Calculated properties

We ran r²SCAN+rVV10 on the reaction N2H4 → NH2* + NH2* (dissociative adsorption) on adsorbate-free Pd(111) (1.05 nm² cell) (remark: r2SCAN+rVV10's magnetism here may be an artefact) and found that its zero-point vibrational energy (ZPVE) correction to the barrier height, measured from the adsorbed state is -0.16 eV, its zero-point vibrational energy (ZPVE) correction to the TS energy, relative to the separated reactants is -0.10 eV, its zero-point correction to E_ads before reaction is 0.07 eV and its change in zero-point energy from the separated reactants to the product is -0.04 eV.